Crystal & System & Theory & Shortest bond from adsorbate Cl to surface Pd [Å] \\
\hline
HCl adsorbed on bare Pd(111) & coverage 0.95 per nm², reacted: split into Cl (on Pd) and H (on Pd), 1 Cl-H bond opened & RPBE & 2.44 \\